Calculated properties

In₄Ga₂Sb₅P (C2) by HSE06 => computed VBM–CBM gap 0.0 eV
Ni₅Si₂ (Cccm), (010)-oriented surface, slab thickness = 11.0 Å by HSE03 => work function Φ 4.3 eV
LiSr₂Fe₂N₃ (C2/c), point defect Co(Fe), substituted fraction x = 1/8 by HSE06 => ΔE_sub 0.3 eV
AuCu₂Sn₃ (R3̄) by HSEsol => computed VBM–CBM gap 0.0 eV
InNiSn (F4̄3m), point defect Cu(Ni), substituted fraction x = 1/8 by LDA => DOS within ~0.4 eV of EF 0.384 states/eV per atom
CsRbAu2O2 (Immm) by HSE06 => ρ 6.795 g/cm^3, average distance from each atom to its closest neighbor 2.340 Å, lattice parameter a 6.091 Å, cell parameter along the b axis 10.03 Å, lattice parameter c 10.31 Å, mean bond length at the Rb site for 4-fold coordination 2.984 Å
Ni₂Si (P4/nmm), (100)-oriented surface, slab thickness = 15.3 Å by PBEsol => specific surface energy 2.1 J/m2
ZrTiSnS₆, point defect Sb(S) (site 1 of 2) in a sheet, substituted fraction x = 1/24 by TM => computed maximum gap around the Fermi energy 0.413 eV, computed electronic gap between occupied and empty levels 0.000 eV
Ru₂CoNiAl₄ (P4/mmm), neutral point defect Va(Ru) (site 2 of 2), 32-atom supercell, referenced to the pure elements by OFR2 (remark: doubtful: it includes the strain energy of another functional's geometry) => formation enthalpy 1.4 eV
SmNi₂Ge₂ (I4/mmm), (100)-oriented surface, slab thickness = 4.1 Å by HSE12 => work function Φ 3.8 eV
AuGaTe2 (Ibam), sheet, 2 layers by r2SCAN+D3(BJ) => electron affinity 4.5 eV
Mg₂ZrTiO₆ (R3) by HSE06 => lowest photon energy hν with α ≥ 10 μm⁻¹ 5.551 eV, reflectivity at 589 nm 11.10 %, index of refraction n for 589 nm light 1.999, k at 589 nm 0.000, index of refraction n for 193 nm light 2.311, k at 193 nm 0.829
InGa₆AlN₈ (F4̄3m), neutral point defect Cuᵢ, 32-atom supercell, referenced to the pure elements by r2SCAN => formation enthalpy 5.0 eV
In₈P₅Sb₃ (P1), point defect As(Sb) (site 1 of 3), substituted fraction x = 1/6 by HSE06 => computed electronic gap between occupied and empty levels 0.026 eV
Ge₇Si₄C₃ (Cm), point defect Sn(C) (site 1 of 3), substituted fraction x = 1/9 by LDA => DOS within ~0.4 eV of EF 0.067 states/eV per atom
MoFePtNi (I-4m2), (100) surface, 5.4 Å film by PBEsol (remark: doubtful) => DOS within ~0.2 eV of EF 0.987 states/eV per atom, spin polarization around the Fermi energy -12.58 %, maximum local spin moment 2.950 μ_B
ZrTiSn2S8 (P2/m), Te substituting for S (next to 2 Sn and 1 Zr), 1 in 16 by optB88-vdW (remark: doubtful: it includes the strain energy of another functional's geometry) => ΔE_sub 1.0 eV
Fe₃Pd₅ (Cmmm) by optPBE-vdW => computed VBM–CBM gap 0.0 eV
PtPd₉Sn₂ (P4/mmm), point defect Si(Sn), substituted fraction x = 1/8 by PBEsol => DOS within ~0.4 eV of EF 0.920 states/eV per atom
Mg₅Zn₄ (I4/mmm), (100)-oriented surface, slab thickness = 8.7 Å by HSEsol (remark: doubtful: it includes the strain energy of another functional's geometry) => specific surface energy 0.8 J/m2
V₅Cr (P6₃/mmc) by r2SCAN => DOS within ~0.4 eV of EF 0.629 states/eV per atom
In₅Te₂Se₂S (R3m) by OFR2 => DOS within ~0.4 eV of EF 0.394 states/eV per atom
NbPt₄Pd₂ (C2/m), (100)-oriented surface, slab thickness = 8.7 Å by HSE12 => DOS within ~0.2 eV of EF 0.444 states/eV per atom
BaHfSe₃ (P1̄) by HSE06 => computed VBM–CBM gap 0.9 eV